reaction Ir(EtCp)(cod)* → Ir(cod)* + (EtCp)* on Ir(211) precovered with 7.7 CO per nm², 1.82 nm² cell, cod: 1,5-cyclooctadiene; rev-vdW-DF2 (remark: this method missed its lab check on clean surfaces' barriers; DFT didn't follow the whole path); energy barrier for the surface reaction from the adsorbed initial state 1.02 eV
*SiF3N(CH3)2 decomposition to *N(CH3)2 + *SiF3 over the Ni/Si-terminated (010) facet of NiSi (lattice constants b < a < c); rev-vdW-DF2 (remark: this method missed its lab check); energy barrier for the surface reaction from the adsorbed initial state 0.20 eV; E_TS − E(gas-phase reactant) -0.36 eV
elementary step CH3CNHCH* → CH3CNCH* + H* at the Co/Si-terminated (110) surface of CoSi2; optB88-vdW//rev-vdW-DF2 (remark: the same calculation in rev-vdW-DF2 missed its lab check); energy barrier for the surface reaction from the adsorbed initial state 1.34 eV
reaction Rh(acac)(cod)* → Rh(cyclo[CH2CH2CHCHCH2CHCHCH])(acac)* + H* on Rh(211) precovered with 5.6 Al per nm², 1.78 nm² cell, acac: acetylacetonate, cod: 1,5-cyclooctadiene; RPBE//rev-vdW-DF2 (remark: it may split as it lands); energy barrier for the surface reaction from the adsorbed initial state 1.80 eV
CH2CCHNCH2* → CH2CCHNCH* + H* step on the (101) face of Al/Cu-terminated θ-CuAl2; rev-vdW-DF2 (remark: this method missed its lab check); energy barrier for the surface reaction from the adsorbed initial state 1.08 eV; E_TS − E(gas-phase reactant) -1.62 eV
the reaction chd* → cyclo[CH2CHCHCHCHCH]* + H* on Ru(0001) precovered with 5.9 Cl per nm², 1.02 nm² cell, chd: 1,3-cyclohexadiene; rev-vdW-DF2 (remark: this method missed its lab check on clean surfaces' barriers); energy barrier for the surface reaction from the adsorbed initial state 0.18 eV; reverse barrier height, E_b,rev, from products at infinite separation on the surface 0.56 eV; E_TS(covered) − E_TS(clean), both relative to the gas phase 1.47 eV
reaction MoHCp(CO)3* → MoH(CO)3* + (Cp)* on Mo(110) precovered with 9.1 NH per nm², 1.75 nm² cell; r2SCAN+rVV10//rev-vdW-DF2 (remark: the same calculation in rev-vdW-DF2 missed its lab check on clean surfaces' barriers; an adsorbed state may be short-lived; it may split as it lands; the layer has a lower arrangement that the search missed; the barrier may be far too high, as the path may not begin at the reactant's lowest pose; only an estimate, as no saddle converged); energy barrier for the surface reaction from the adsorbed initial state 3.28 eV
F transfer from Al(N(CH3)2)2F* to the Al/Ru-terminated RuAl(110) surface to give Al(N(CH3)2)2* and F*; RPBE//rev-vdW-DF2 (remark: the top lies below the separated reactants or products); energy barrier for the surface reaction from the adsorbed initial state 1.05 eV; E_TS − E(gas-phase reactant) -0.14 eV